First-principles data

Calculations on an O vacancy near the interface between monoclinic HfO₂(001) and amorphous SiO₂, HfO₂ on top (1.5 Å from interface 1 in m-HfO₂) with DFT-HSE06 (remark: one site in one model; the defect moves or rebonds away from this site; its rebonding leaves an atom further out short of a bond; this method missed its lab check) yield a height of the +2/0 charge-state transition level above the valence band maximum of monoclinic HfO₂ of 4.01 eV and a height of the 0/-2 charge-state transition level above the valence band maximum of monoclinic HfO₂ of 5.44 eV.